Relaxed structures from a DFT study of an As dangling bond (backed by two Ga and one As) near the interface of Al2O3 on As-terminated GaAs(001)

They can include metastable forms and reference structures, such as a clean host or a free molecule. Learned potentials proposed many of the starting structures, and made any amorphous part.

A reaction's end (Al56As56Ga48H4O78, charge +1, net moment 1 μB), relaxed in r2SCAN:
242
Lattice="11.3358 0 0 0 11.3358 0 -0.0883 -0.3394 31.3893" pbc="T T T"
As 9.621 3.457 0.064
As 3.635 3.528 0.275
As 1.132 6.535 0.287
As 7.531 7.295 0.326
As 0.87 0.395 0.389
H 0.062 5.479 0.515
As 10.322 10.017 0.563
As 4.852 10.144 0.739
As 6.559 0.58 0.93
Ga 8.57 5.271 1.407
Ga 11.158 2.509 1.638
Ga 2.701 5.265 1.707
Ga 5.374 2.67 1.761
Ga 0.034 8.059 1.825
Ga 5.888 8.167 1.885
Ga 2.753 11.007 1.893
Ga 8.57 10.93 2.089
As 7.068 3.959 3.019
As 4.23 6.729 3.07
As 9.832 6.669 3.133
As 1.313 3.84 3.17
As 9.931 1.148 3.311
As 4.119 1.154 3.293
As 1.435 9.476 3.266
As 7.136 9.526 3.462
Ga 5.642 5.312 4.508
Ga 8.401 2.557 4.587
Ga 11.261 5.285 4.566
Ga 2.857 8.058 4.631
Ga -0.005 10.957 4.645
Ga 2.705 2.527 4.692
Ga 8.538 8.028 4.724
Ga 5.596 11.024 4.669
As 7.04 1.102 6.043
As 4.219 3.93 6.014
As 9.845 3.914 6.041
As 1.381 6.668 6.021
As 1.367 1.04 6.094
As 7.019 6.666 6.059
As 4.204 9.548 6.051
As 9.929 9.527 6.069
Ga 5.61 2.502 7.447
Ga 11.258 2.47 7.446
Ga 5.63 8.134 7.448
Ga 8.468 10.969 7.427
Ga 2.795 5.293 7.462
Ga 8.44 5.285 7.486
Ga 0.005 8.108 7.459
Ga 2.796 10.957 7.488
As 4.22 1.064 8.881
As 9.864 1.051 8.872
As 1.369 3.859 8.877
As 7.023 3.88 8.905
As 4.2 6.732 8.875
As 9.883 6.711 8.874
As 1.385 9.526 8.901
As 7.053 9.551 8.861
Ga 2.788 2.454 10.31
Ga 8.448 2.452 10.292
Ga 5.606 5.319 10.285
Ga 11.285 5.28 10.281
Ga 2.795 8.119 10.319
Ga 8.457 8.12 10.277
Ga 5.652 10.984 10.277
Ga 11.286 10.96 10.269
As 1.373 1.001 11.711
As 7.065 1.044 11.737
As 4.199 3.921 11.713
As 9.845 3.886 11.716
As 1.372 6.666 11.724
As 7.036 6.711 11.725
As 4.234 9.562 11.692
As 9.846 9.559 11.692
Ga 11.284 8.139 13.042
Ga 11.252 2.423 13.066
Ga 5.666 2.531 13.086
Ga 5.627 8.156 13.114
Ga 2.829 10.94 13.14
Ga 8.374 5.229 13.162
Ga 2.801 5.303 13.198
Ga 8.465 10.946 13.173
As 9.911 1.032 14.545
As 4.242 1.144 14.456
As 1.387 3.738 14.485
As 9.684 6.884 14.461
As 1.421 9.39 14.498
As 4.246 6.769 14.576
As 6.965 9.578 14.602
As 7.019 3.846 14.675
H 10.588 6.087 15.413
Ga 0.198 11.014 15.815
Ga 5.583 11.116 15.921
Ga 2.859 2.446 15.99
Ga 8.505 2.384 16.047
Ga 5.466 5.24 16.034
Ga 2.727 7.967 16.097
Ga 8.342 8.201 16.086
Ga 0.337 4.683 16.425
As 9.954 9.711 17.102
As 3.672 10.127 17.177
As 1.861 0.582 17.389
As 7.059 0.955 17.5
As 3.802 4.207 17.505
As 7.019 6.652 17.517
As 10.019 3.465 17.604
As 2.003 5.985 17.644
H 6.054 2.08 17.756
Al 8.697 5.224 18.625
Al 10.067 9.871 19.477
Al 4.27 10.293 19.524
O 9.766 6.134 19.673
Al 6.409 7.425 19.744
O 10.933 8.354 19.965
O 5.111 8.77 20.037
O 8.436 10.19 20.048
O 5.355 0.324 20.089
O 8.184 4.386 20.181
O 2.295 7.604 20.235
O 2.607 10.379 20.197
Al 7.286 0.139 20.34
O 2.743 1.997 20.261
O 5.503 3.27 20.433
Al 1.235 9.116 20.409
O 0.094 10.685 20.392
Al 1.504 0.6 20.454
Al 1.578 5.935 20.522
O 5.149 6.287 20.454
O 8.254 1.63 20.562
Al 4.46 1.823 20.58
O 0.278 1.977 20.616
O 0.365 4.627 20.587
Al 3.976 7.594 20.734
Al 7.258 3.101 20.844
O 2.867 4.689 20.768
O 7.777 7.784 20.784
Al 1.555 3.297 20.942
Al 9.921 4.775 20.928
Al 9.629 7.44 20.912
Al 4.602 4.721 21.132
Al 10.001 1.684 21.291
Al 7.879 9.215 21.926
O 9.704 3.29 22.071
O 9.627 8.932 22.132
O 7.246 10.911 22.128
O 9.743 6.082 22.157
O 1.082 9.09 22.18
O 1.788 0.631 22.303
O 4.414 1.719 22.347
O 1.355 6.371 22.365
Al 10.956 10.144 22.417
O 10.156 0.416 22.489
O 3.793 7.731 22.464
O 7.028 2.926 22.614
O 4.861 4.553 22.848
O 1.505 3.452 22.863
O 4.2 10.274 22.919
Al 3.427 0.404 23.03
Al 2.073 7.887 22.985
O 6.688 8.521 23.186
Al 4.945 8.826 23.293
Al 8.591 3.081 23.437
Al 5.461 2.623 23.453
Al 1.369 1.823 23.582
Al 1.329 5.1 23.596
Al 7.534 0.239 23.767
Al 9.544 5.963 23.881
O 8.659 1.561 24.241
O 11.219 10.352 24.206
O 6.03 0.953 24.365
O 8.514 4.536 24.377
O 2.767 1.15 24.503
O 2.751 5.645 24.541
O 8.768 7.416 24.453
Al 10.066 0.426 24.561
O -0.016 1.817 24.612
Al 4.599 5.075 24.58
O 11.125 5.398 24.585
O 8.67 10.42 24.566
O 2.064 8.474 24.651
Al 6.736 7.678 24.848
O 4.954 3.338 24.947
O 6.296 5.946 25.034
O 4.935 8.259 24.96
Al 9.126 8.897 25.361
Al 0.794 9.509 25.394
Al 3.478 9.021 25.817
Al 7.519 4.915 25.851
O 4.267 10.61 25.941
Al 5.626 0.382 26.002
Al 2.873 0.554 26.188
Al 2.708 6.057 26.338
O 7.582 8.523 26.28
O 10.74 8.757 26.295
Al -0.002 2.004 26.398
Al 10.842 5.122 26.401
O 1.939 10.335 26.383
O 10.315 0.531 26.504
O 4.118 5.051 26.461
O 9.031 5.644 26.616
Al 4.728 3.407 26.724
O 4.474 1.53 26.839
O 1.722 1.87 26.823
O 7.007 0.07 26.929
O 10.637 3.494 26.931
O 6.558 3.856 26.961
O 1.116 5.646 26.952
O 3.158 7.69 26.962
Al 7.721 8.399 28.008
Al 11.127 8.696 28.115
Al 10.34 0.335 28.277
O 3.762 3.164 28.422
Al 8.866 5.657 28.401
O 7.441 6.73 28.501
Al 6.954 0.147 28.646
Al 1.743 2.374 28.567
O 9.417 8.615 28.625
Al 4.456 1.406 28.748
O 11.207 1.799 28.717
Al 6.824 3.578 28.733
O 1.047 7.63 28.692
O 0.207 10.358 28.662
O 10.557 5.509 28.768
Al 2.969 7.711 28.759
O 8.498 4.016 28.869
Al 1.047 5.75 28.902
O 5.152 -0.233 28.991
O 6.247 1.937 28.992
O 8.814 0.027 29.117
O 2.672 0.898 29.074
Al 10.558 3.562 29.106
O 1.086 3.906 29.147
O 2.913 5.907 29.082
O 7.119 9.541 29.235
O 4.858 7.794 29.281
O 5.666 4.861 29.395
O 2.956 9.435 29.371
Al 3.906 4.498 29.636
Al 1.763 10.751 29.56
Al 6.114 6.568 29.742
Al 4.772 9.55 29.733
Al 8.813 9.744 29.96
H 6.851 0.411 30.865

A reaction's end (Al56As56Ga48H4O78, charge +1, net moment 1 μB), relaxed in HSE06:
242
Lattice="11.3358 0 0 0 11.3358 0 -0.0883 -0.3394 31.3893" pbc="T T T"
As 9.622 3.467 0.024
As 3.623 3.513 0.261
As 1.101 6.504 0.253
As 7.558 7.338 0.299
As 0.864 0.402 0.377
H 0.039 5.452 0.522
As 10.336 10.036 0.552
As 4.862 10.161 0.74
As 6.562 0.584 0.916
Ga 8.586 5.294 1.374
Ga 11.166 2.534 1.609
Ga 5.385 2.684 1.743
Ga 2.708 5.275 1.678
Ga 0.039 8.069 1.789
Ga 5.903 8.18 1.869
Ga 2.757 11.024 1.879
Ga 8.579 10.945 2.074
As 7.081 3.982 2.985
As 4.239 6.743 3.035
As 1.321 3.856 3.143
As 9.843 6.684 3.106
As 1.441 9.485 3.235
As 4.129 1.171 3.272
As 9.944 1.171 3.283
As 7.145 9.543 3.444
Ga 5.654 5.33 4.481
Ga 11.273 5.301 4.546
Ga 8.413 2.58 4.561
Ga 2.871 8.076 4.604
Ga 0.006 10.975 4.617
Ga 5.606 11.044 4.65
Ga 2.715 2.547 4.673
Ga 8.552 8.045 4.705
As 7.054 1.126 6.016
As 9.856 3.931 6.021
As 4.23 3.956 5.988
As 1.397 6.688 5.991
As 7.03 6.684 6.036
As 9.943 9.55 6.045
As 4.216 9.566 6.027
As 1.375 1.058 6.071
Ga 5.625 2.529 7.42
Ga 11.268 2.486 7.433
Ga 2.813 5.324 7.444
Ga 0.023 8.128 7.432
Ga 5.645 8.159 7.431
Ga 8.483 10.996 7.406
Ga 8.455 5.308 7.467
Ga 2.809 10.98 7.467
As 1.379 3.892 8.848
As 9.902 6.738 8.847
As 7.07 9.579 8.84
As 4.237 1.092 8.851
As 9.875 1.065 8.866
As 7.038 3.901 8.882
As 4.22 6.759 8.863
As 1.4 9.545 8.875
Ga 2.806 2.491 10.272
Ga 8.456 2.478 10.282
Ga 11.294 5.305 10.266
Ga 5.64 5.352 10.273
Ga 2.813 8.154 10.305
Ga 8.484 8.152 10.255
Ga 5.673 11.021 10.255
Ga 11.296 10.957 10.259
As 1.391 1.032 11.656
As 7.081 1.066 11.736
As 4.225 3.944 11.683
As 9.841 3.923 11.701
As 1.381 6.705 11.7
As 7.088 6.737 11.705
As 4.256 9.608 11.671
As 9.865 9.56 11.707
Ga 11.264 2.439 13.004
Ga 5.684 2.569 13.079
Ga 2.8 5.314 13.143
Ga 11.253 8.091 13.08
Ga 5.689 8.206 13.058
Ga 2.855 11.017 13.099
Ga 8.437 5.31 13.201
Ga 8.488 10.968 13.177
As 1.346 3.783 14.426
As 1.401 9.498 14.412
As 9.912 1.091 14.542
As 4.247 1.206 14.468
As 4.29 6.818 14.484
As 9.894 6.714 14.626
As 7.016 9.575 14.613
As 7.024 3.894 14.669
Ga 0.199 11.074 15.805
Ga 5.629 -0.173 15.906
Ga 11.215 5.046 15.9
Ga 2.834 8.189 15.897
Ga 2.791 2.52 15.97
Ga 5.469 5.308 16.007
Ga 8.425 8.126 16.038
Ga 8.526 2.467 16.077
As 1.917 6.084 16.983
As 9.963 9.728 17.09
As 3.684 10.219 17.156
As 1.867 0.631 17.392
As 3.673 4.371 17.427
As 7.075 0.999 17.522
As 10.133 3.593 17.505
As 7.031 6.657 17.524
H 6.054 2.111 17.771
H 1.465 6.36 18.398
Al 8.708 5.201 18.607
Al 10.043 9.856 19.475
Al 4.235 10.267 19.513
O 9.731 6.119 19.709
Al 6.377 7.402 19.741
O 10.895 8.337 19.968
O 5.046 8.726 20.012
O 8.412 10.168 20.041
O 5.32 0.294 20.093
O 8.19 4.336 20.162
O 2.566 10.313 20.183
Al 7.272 0.125 20.317
O 2.725 1.981 20.281
O 2.221 7.483 20.255
O 5.477 3.248 20.433
Al 1.189 9.073 20.417
O 0.068 10.661 20.412
Al 1.481 0.573 20.457
O 5.119 6.26 20.471
O 8.248 1.605 20.571
Al 4.442 1.794 20.596
O 0.258 1.962 20.627
O 0.353 4.633 20.642
Al 3.929 7.553 20.725
Al 7.246 3.074 20.833
O 2.841 4.677 20.829
Al 1.548 5.903 20.826
O 7.734 7.773 20.796
Al 9.884 4.766 20.948
Al 9.585 7.425 20.931
Al 1.529 3.265 20.97
Al 4.591 4.696 21.157
Al 9.982 1.668 21.308
Al 7.852 9.208 21.923
O 9.684 3.274 22.079
O 9.597 8.919 22.133
O 7.229 10.9 22.118
O 9.727 6.067 22.19
O 1.051 9.053 22.186
O 1.776 0.619 22.308
O 4.401 1.7 22.36
Al 10.929 10.126 22.42
O 10.148 0.402 22.503
O 1.32 6.366 22.535
O 3.754 7.725 22.456
O 7.01 2.905 22.603
O 1.472 3.441 22.909
O 4.851 4.524 22.868
O 4.159 10.25 22.923
Al 3.412 0.391 23.044
Al 2.063 7.911 23.04
O 6.665 8.517 23.189
Al 4.923 8.813 23.294
Al 8.565 3.065 23.435
Al 5.45 2.611 23.457
Al 1.346 1.797 23.599
Al 1.304 5.057 23.732
Al 7.523 0.225 23.757
Al 9.53 5.937 23.923
O 8.643 1.546 24.235
O 11.203 10.332 24.21
O 6.021 0.932 24.363
O 8.479 4.514 24.374
O 2.747 1.132 24.51
O 8.752 7.404 24.462
Al 10.049 0.411 24.569
O -0.032 1.795 24.637
Al 4.6 5.052 24.606
O 2.761 5.604 24.599
O 8.658 10.41 24.563
O 11.092 5.368 24.666
O 2.055 8.492 24.686
Al 6.726 7.668 24.847
O 4.962 3.318 24.96
O 6.279 5.938 25.032
O 4.919 8.25 24.958
Al 9.114 8.889 25.36
Al 0.777 9.522 25.423
Al 7.491 4.895 25.848
Al 3.474 9.014 25.831
O 4.251 10.604 25.94
Al 5.613 0.37 26.003
Al 2.863 0.549 26.199
O 7.57 8.52 26.276
O 10.726 8.751 26.305
Al -0.017 1.978 26.426
Al 2.738 6.03 26.393
O 1.927 10.341 26.406
O 10.302 0.506 26.512
O 4.151 5.034 26.486
Al 10.82 5.122 26.513
O 8.983 5.62 26.605
Al 4.736 3.384 26.737
O 4.463 1.516 26.841
O 1.716 1.869 26.824
O 6.988 0.059 26.93
O 10.611 3.464 26.974
O 6.553 3.835 26.97
O 1.144 5.608 26.964
O 3.168 7.682 26.975
Al 7.711 8.398 28.003
Al 11.113 8.677 28.126
Al 10.329 0.303 28.285
O 3.764 3.152 28.422
Al 8.828 5.652 28.385
O 7.417 6.733 28.489
Al 6.942 0.13 28.645
Al 1.74 2.36 28.568
O 10.552 5.515 28.631
O 9.403 8.597 28.628
O 11.211 1.763 28.703
Al 6.811 3.572 28.743
O 1.043 7.616 28.689
O 0.196 10.333 28.668
Al 4.451 1.396 28.751
Al 2.962 7.706 28.769
O 8.477 4.027 28.881
Al 1.051 5.736 28.903
O 5.143 -0.242 28.994
O 6.237 1.928 28.991
O 8.801 0.005 29.116
O 2.668 0.888 29.067
Al 10.55 3.531 29.053
O 1.066 3.891 29.137
O 2.914 5.895 29.072
O 7.106 9.534 29.225
O 4.839 7.79 29.299
O 5.663 4.861 29.408
O 2.944 9.427 29.381
Al 3.907 4.488 29.635
Al 1.754 10.745 29.557
Al 6.107 6.572 29.746
Al 4.758 9.547 29.742
Al 8.792 9.722 29.968
H 6.848 0.416 30.849

A reaction's end (Al56As56Ga48H4O78, charge +1, net moment 1 μB), relaxed in HSE06:
242
Lattice="11.3358 0 0 0 11.3358 0 -0.0883 -0.3394 31.3893" pbc="T T T"
As 9.623 3.466 0.022
As 3.624 3.515 0.259
As 1.103 6.506 0.258
As 7.548 7.326 0.308
As 0.864 0.396 0.38
H 0.041 5.453 0.523
As 10.334 10.03 0.551
As 4.858 10.153 0.736
As 6.557 0.577 0.919
Ga 8.582 5.283 1.379
Ga 11.163 2.527 1.611
Ga 5.38 2.679 1.746
Ga 2.705 5.27 1.683
Ga 0.038 8.06 1.798
Ga 5.895 8.171 1.875
Ga 2.757 11.014 1.883
Ga 8.576 10.936 2.077
As 7.08 3.968 2.994
As 4.236 6.731 3.048
As 9.84 6.673 3.115
As 1.321 3.846 3.15
As 1.44 9.476 3.244
As 4.129 1.161 3.277
As 9.943 1.16 3.288
As 7.143 9.533 3.45
Ga 5.654 5.316 4.492
Ga 8.412 2.565 4.571
Ga 11.274 5.29 4.556
Ga 2.867 8.062 4.617
Ga 0.004 10.964 4.626
Ga 2.714 2.534 4.681
Ga 8.549 8.034 4.713
Ga 5.605 11.032 4.659
As 7.056 1.108 6.032
As 4.233 3.937 6.002
As 9.859 3.915 6.03
As 1.398 6.672 6.012
As 7.031 6.669 6.048
As 4.217 9.55 6.039
As 1.378 1.042 6.081
As 9.943 9.535 6.057
Ga 5.625 2.509 7.438
Ga 11.27 2.47 7.444
Ga 5.645 8.139 7.444
Ga 8.485 10.976 7.424
Ga 2.817 5.302 7.463
Ga 8.459 5.29 7.477
Ga 0.021 8.115 7.451
Ga 2.809 10.961 7.479
As 9.884 1.046 8.881
As 4.238 1.065 8.87
As 1.384 3.865 8.868
As 7.047 3.881 8.897
As 4.228 6.737 8.884
As 9.902 6.717 8.866
As 1.404 9.529 8.897
As 7.072 9.553 8.859
Ga 2.804 2.456 10.296
Ga 8.465 2.457 10.296
Ga 5.654 5.329 10.294
Ga 11.305 5.288 10.28
Ga 2.814 8.127 10.325
Ga 8.48 8.123 10.281
Ga 11.305 10.946 10.284
Ga 5.671 10.989 10.275
As 1.397 1.003 11.71
As 7.088 1.039 11.744
As 4.228 3.919 11.689
As 9.854 3.903 11.716
As 1.389 6.677 11.725
As 9.876 9.531 11.717
As 4.257 9.572 11.698
As 7.09 6.711 11.752
Ga 11.283 2.451 13.043
Ga 5.674 2.532 13.075
Ga 11.268 8.08 13.103
Ga 5.662 8.161 13.109
Ga 2.853 10.954 13.149
Ga 2.825 5.29 13.165
Ga 8.474 5.288 13.228
Ga 8.488 10.926 13.174
As 9.946 1.032 14.531
As 4.256 1.165 14.48
As 1.395 3.77 14.473
As 1.436 9.402 14.488
As 4.255 6.784 14.552
As 7.022 9.541 14.622
As 7.012 3.875 14.655
As 9.94 6.694 14.666
Ga 0.225 11.015 15.818
Ga 5.609 11.099 15.918
Ga 8.424 2.317 15.961
Ga 2.841 2.493 16.002
Ga 0.174 5.24 15.953
Ga 5.433 5.247 16.029
Ga 8.447 8.116 16.05
Ga 2.733 7.985 16.078
As 9.948 9.735 17.109
As 9.884 3.848 17.205
As 3.676 10.148 17.172
As 1.891 0.588 17.392
As 7.061 0.96 17.522
As 3.713 4.295 17.493
As 1.904 6.052 17.537
As 6.98 6.696 17.525
H 6.056 2.092 17.741
H 10.697 2.989 18.148
Al 8.614 5.305 18.677
Al 10.047 9.865 19.49
Al 4.247 10.297 19.521
O 9.73 6.143 19.721
Al 6.378 7.448 19.757
O 10.906 8.353 19.983
O 5.075 8.771 20.046
O 5.342 0.326 20.089
O 8.416 10.185 20.052
O 8.216 4.327 20.157
O 2.262 7.585 20.243
O 2.583 10.37 20.197
Al 7.276 0.135 20.347
O 2.724 2.002 20.27
Al 1.486 0.598 20.445
O 5.491 3.27 20.429
Al 1.211 9.111 20.418
O 0.076 10.681 20.404
O 5.125 6.292 20.466
O 8.254 1.619 20.569
Al 4.444 1.823 20.58
O 0.246 1.98 20.585
O 0.337 4.623 20.58
Al 1.546 5.934 20.561
Al 3.945 7.593 20.738
Al 7.247 3.083 20.839
O 2.837 4.692 20.773
O 7.747 7.788 20.807
Al 1.534 3.295 20.952
Al 9.902 4.785 20.962
Al 9.604 7.451 20.951
Al 4.578 4.721 21.127
Al 9.99 1.682 21.312
Al 7.856 9.219 21.943
O 9.692 3.288 22.084
O 9.604 8.938 22.145
O 7.236 10.915 22.132
O 9.722 6.082 22.192
O 1.06 9.082 22.187
O 1.765 0.648 22.297
O 4.4 1.717 22.344
O 1.325 6.365 22.386
Al 10.942 10.144 22.423
O 10.154 0.418 22.502
O 3.768 7.737 22.467
O 7.016 2.923 22.605
O 4.84 4.538 22.841
O 1.466 3.455 22.869
O 4.167 10.278 22.922
Al 3.404 0.41 23.024
Al 2.053 7.883 22.995
O 6.663 8.537 23.196
Al 4.918 8.836 23.299
Al 5.446 2.627 23.443
Al 8.57 3.079 23.44
Al 1.346 1.824 23.588
Al 1.298 5.099 23.625
Al 7.525 0.242 23.771
Al 9.525 5.957 23.921
O 8.649 1.56 24.238
O 11.203 10.349 24.209
O 6.022 0.955 24.361
O 8.479 4.532 24.373
O 2.748 1.154 24.496
O 2.738 5.643 24.537
O 8.747 7.422 24.459
Al 10.056 0.425 24.571
O -0.029 1.815 24.629
Al 4.584 5.07 24.574
O 11.103 5.394 24.622
O 8.66 10.425 24.568
O 2.044 8.47 24.656
O 4.958 3.34 24.942
Al 6.715 7.688 24.852
O 6.272 5.956 25.023
O 4.916 8.273 24.963
Al 9.111 8.901 25.363
Al 0.779 9.508 25.397
Al 7.484 4.917 25.842
Al 3.458 9.035 25.817
O 4.252 10.622 25.935
Al 5.612 0.391 25.998
Al 2.864 0.557 26.18
Al 2.708 6.064 26.333
O 7.569 8.531 26.279
O 10.727 8.758 26.296
Al -0.011 1.995 26.418
O 4.109 5.049 26.443
O 1.936 10.333 26.37
O 10.305 0.525 26.506
Al 10.827 5.133 26.467
O 8.993 5.635 26.595
Al 4.72 3.41 26.718
O 4.461 1.538 26.831
O 1.719 1.87 26.817
O 6.989 0.078 26.923
O 1.131 5.638 26.946
O 10.621 3.485 26.954
O 6.537 3.864 26.961
O 3.154 7.695 26.958
Al 7.715 8.407 28.006
Al 11.118 8.693 28.117
Al 10.335 0.322 28.277
O 3.759 3.17 28.411
Al 8.837 5.657 28.377
O 7.428 6.741 28.489
Al 6.944 0.147 28.639
Al 1.749 2.375 28.557
O 9.409 8.617 28.622
Al 4.453 1.411 28.74
O 11.214 1.785 28.692
Al 6.805 3.588 28.731
O 10.553 5.518 28.655
O 1.043 7.63 28.685
O 0.204 10.352 28.657
Al 2.965 7.715 28.754
O 8.474 4.032 28.867
Al 1.052 5.75 28.89
O 5.146 -0.228 28.988
O 6.237 1.943 28.983
O 8.807 0.025 29.109
O 2.671 0.901 29.064
Al 10.56 3.552 29.052
O 1.076 3.906 29.125
O 2.912 5.912 29.079
O 7.113 9.549 29.225
O 4.848 7.803 29.282
O 5.657 4.873 29.4
O 2.949 9.438 29.367
Al 3.901 4.501 29.632
Al 1.76 10.756 29.554
Al 6.109 6.581 29.74
Al 4.762 9.557 29.732
Al 8.802 9.744 29.959
H 6.849 0.41 30.854
